DFT results

1. otherwise H-passivated Ge(110) surface, reaction CH3* + H* → CH4(g) (recombinative desorption) at two bonded surface atoms (Ge-CH3 and Sn-H), 1.36 nm² slab cell: transition-state theory on HSE06-D3(BJ)//r2SCAN+rVV10 with a ωB97M-V cluster correction (remark: r2SCAN+rVV10 missed its lab check on barriers; a higher saddle may lie on the way; the surface rearranged as it relaxed) log10 k (k in s⁻¹) at 300 °C -7.5, log10 k (k in s⁻¹) at 400 °C -4.4, log10 k (k in s⁻¹) at 500 °C -2.0
2. pristine monoclinic ZrO2(-111), ligand transfer O* + NbCl5 → O-NbCl4* + Cl*, which hands Cl to a top Zr atom (originally bonded to 6 O), lateral cell area of 1.33 nm²: transition-state theory on r2SCAN+rVV10 (remark: not checked against measurements; a higher saddle may lie on the way) lg(k/s⁻¹) at 150 °C, reactant already adsorbed 7.6, lg(k/s⁻¹) at 250 °C, reactant already adsorbed 8.5, lg(k/s⁻¹) at 350 °C, reactant already adsorbed 9.2
3. OH/H-terminated Ge(100)-(2×1), one of each per dimer, with all OH groups on the same side of the dimer row, reaction O-H* + Ti(OiPr)4 → O-Ti(OiPr)3* + iPrOH (first ligand exchange), 1.28 nm² slab cell: transition-state theory on rev-vdW-DF2//r2SCAN+rVV10 (remark: r2SCAN+rVV10 missed its lab check on barriers; crowded by its periodic images; the products lie above the transition state) common logarithm of the rate constant in s⁻¹ for the adsorbed reactant to cross the barrier at 100 °C 9.6, common logarithm of the rate constant in s⁻¹ for the adsorbed reactant to cross the barrier at 200 °C 10.3, common logarithm of the rate constant in s⁻¹ for the adsorbed reactant to cross the barrier at 300 °C 10.7, common logarithm of the rate constant in s⁻¹ for the adsorbed reactant to cross the barrier at 400 °C 11.0
4. NiAl(110) with 1.1 F per nm² on its terrace, etch step *AlF2 + *F → AlF3(g) (the Al is an adatom, and takes F from the terrace), lateral cell area of 0.92 nm²: transition-state theory on r2SCAN+rVV10 (remark: not checked against measurements; another form of the site takes a further ligand with no barrier; the products lie above the transition state) log10 k for crossing the barrier at 25 °C (k in s⁻¹) 11.3, log10 k for crossing the barrier at 250 °C (k in s⁻¹) 11.7, log10 k for crossing the barrier at 600 °C (k in s⁻¹) 11.9
5. OH/NH-terminated β-Si3N4(0001) (6.0 OH/nm², 6.0 NH/nm²), etch step (*N)2(*NH)SiF + HF(g) + H2O(g) → (*N)2SiF2···*NH2 + H2O(g) (HF adding across the Si-N back bond (to *NH), with H2O as the proton's relay), periodic slab with a lateral area of 1.50 nm²: transition-state theory on r2SCAN+rVV10 (remark: this method missed its lab check on barriers; a higher saddle may lie on the way; a lower path may exist; the surface is metastable, as it has a lower form) log10 of the rate constant in s⁻¹ for passage from the adsorbed state through the TS at 25 °C -14.8, log10 of the rate constant in s⁻¹ for passage from the adsorbed state through the TS at 250 °C -3.9, log10 of the rate constant in s⁻¹ for passage from the adsorbed state through the TS at 600 °C 1.8
6. clean Si(001)-2×1 with rebonded SB steps, reaction SiH3CH3(g) → SiH2CH3* + H* (dissociative adsorption) at two neighbouring rebonded atoms at a step's foot (bare Si and bare Si), 4.73 nm² cell: transition-state theory on rev-vdW-DF2//r2SCAN+rVV10 (remark: r2SCAN+rVV10 missed its lab check on barriers; other bonds change too; the steps were kept buckled, though a level form with spins is lower in some methods) common logarithm of the rate constant in s⁻¹ for the adsorbed reactant to cross the barrier at 400 °C 10.4, common logarithm of the rate constant in s⁻¹ for the adsorbed reactant to cross the barrier at 600 °C 10.9, common logarithm of the rate constant in s⁻¹ for the adsorbed reactant to cross the barrier at 800 °C 11.2, common logarithm of the rate constant in s⁻¹ for the adsorbed reactant to cross the barrier at 1000 °C 11.4
7. OH-terminated amorphous SiO2 (4.1 OH nm⁻²), reaction O-H* + SiMe3(NHSiMe3) → O-SiMe2(NHSiMe3)* + CH4 (first ligand exchange), periodic cell with a 1.45 nm² cross section: transition-state theory on r2SCAN+rVV10 (remark: this method missed its lab check on barriers; one patch of a glass that a learned potential made) lg(k/s⁻¹) for passage over the barrier from the adsorbed state at 100 °C -6.1, lg(k/s⁻¹) for passage over the barrier from the adsorbed state at 200 °C -1.9, lg(k/s⁻¹) for passage over the barrier from the adsorbed state at 300 °C 0.8, lg(k/s⁻¹) for passage over the barrier from the adsorbed state at 400 °C 2.8
8. hydroxylated α-Al2O3 substrate, (0001) face, bridging OH site density 15.3 nm⁻², reaction O-H* + HfBr4 → O-HfBr3* + HBr (first ligand exchange), 1.37 nm² slab cell: transition-state theory on HSE06-D3(BJ)//r2SCAN+rVV10 (remark: r2SCAN+rVV10 missed its lab check on barriers; a lower path may exist) common logarithm of the rate constant in s⁻¹ for the adsorbed reactant to cross the barrier at 100 °C -6.4, common logarithm of the rate constant in s⁻¹ for the adsorbed reactant to cross the barrier at 200 °C -2.2, common logarithm of the rate constant in s⁻¹ for the adsorbed reactant to cross the barrier at 300 °C 0.6, common logarithm of the rate constant in s⁻¹ for the adsorbed reactant to cross the barrier at 400 °C 2.5
9. clean InN(10-10) surface, reaction Mg (adatom) + In (top layer) → Mg (top layer) + In (adatom) (an adatom's exchange into the top layer), 1.61 nm² slab cell: transition-state theory on r2SCAN+rVV10 (remark: not checked against measurements) log10 k (k in s⁻¹) at 400 °C 6.8, log10 k (k in s⁻¹) at 550 °C 7.9, log10 k (k in s⁻¹) at 700 °C 8.6
10. otherwise clean silicon (001) surface with 2×1 periodicity and a single antimony atom immediately below the reaction site, reaction H* + H* → H2(g) (recombinative desorption) at the two atoms of one dimer (Si-H and Si-H), 2.36 nm² slab cell: transition-state theory on rev-vdW-DF2//r2SCAN+rVV10 (remark: r2SCAN+rVV10 missed its lab check on barriers; a lower path may exist) log10 k (k in s⁻¹) at 400 °C -4.3, log10 k (k in s⁻¹) at 600 °C -0.2, log10 k (k in s⁻¹) at 800 °C 2.4, log10 k (k in s⁻¹) at 1000 °C 4.1
11. GaN(0001) with H background coverage around the reaction site, reaction SiH2(g) + NH2* → NH(SiH3)* (insertion in a surface bond) at a surface Ga atom, H coverage of 3/4 monolayer, adjacent Ga-H group, surface supercell of 1.05 nm²: transition-state theory on ωB97M-V//r2SCAN+rVV10 (remark: not checked against measurements; a higher saddle may lie on the way; the surface rearranged as it relaxed) common logarithm of the rate constant in s⁻¹ for the adsorbed reactant to cross the barrier at 700 °C -3.6, common logarithm of the rate constant in s⁻¹ for the adsorbed reactant to cross the barrier at 900 °C -0.5, common logarithm of the rate constant in s⁻¹ for the adsorbed reactant to cross the barrier at 1100 °C 1.7
12. otherwise H-terminated Si(001)-(2×1), reaction SiH2Cl2(g) → SiH2Cl* + Cl* (dissociative adsorption; SiH2Cl goes to the C atom and Cl to the Si atom) at the two atoms of one dimer (bare Si and bare C), 2.36 nm² slab cell: transition-state theory on ωB97M-V//r2SCAN+rVV10 with a CCSD(T) cluster correction (remark: r2SCAN+rVV10 missed its lab check on barriers) common logarithm of the rate constant in s⁻¹ for the adsorbed reactant to cross the barrier at 800 °C 11.1, common logarithm of the rate constant in s⁻¹ for the adsorbed reactant to cross the barrier at 1000 °C 11.2